crystal & functional & remark & result \\
\hline
glassy ZrO$_2$-SiO$_2$-MgO (21 mol% SiO$_2$ and 14 mol% MgO, balance ZrO$_2$) & r2SCAN with HSE06's shift & a learned potential made the glass & calculated Tauc gap 5.30 eV; refractive index (633 nm) 1.997 \\
amorphous B77C16N7 at 2.463 g/cm³ & r2SCAN+rVV10 & a learned potential made the glass & modulus of elasticity 360 GPa; mean coordination number ⟨r⟩ 5.01; mean bond length 1.717 Å; formation energy E$_f$ 0.0966 eV atom⁻¹; hydrostatic pressure P -1.6 GPa \\